{"formula": "amorphous TiN with one Ti atom replaced by Ru", "case": "mean across local environments, one per site", "xc": "DFT (r2SCAN)", "remark": "not checked against measurements; a learned potential made the glass; the electronic state varies in some hops; only 2 sites gave a value; sites were chosen for an easy hop of the host's atom", "vacancy-mechanism activation energy referenced to Ti self-diffusion, ΔEm − Eb with Eb positive for attraction [eV]": 0.24}
{"formula": "amorphous Ru50Ti50 with one Ti atom replaced by Ir", "case": "mean across local environments, one per site", "xc": "DFT (r2SCAN)", "remark": "this method missed its lab check; a learned potential made the glass; only 1 site gave a value; sites were chosen for an easy hop of the host's atom", "vacancy-mechanism activation energy referenced to Ti self-diffusion, ΔEm − Eb with Eb positive for attraction [eV]": 0.40}
{"formula": "amorphous Ti42Si8N50 with one Ti atom replaced by Au", "case": "mean across local environments, one per site", "xc": "DFT (r2SCAN)", "remark": "not checked against measurements; a learned potential made the glass; some hops differ from the host atom's; some hops don't start from their lowest state; other atoms move most in some hops; sites were chosen for an easy hop of the host's atom", "vacancy-mechanism activation energy referenced to Ti self-diffusion, ΔEm − Eb with Eb positive for attraction [eV]": -0.64}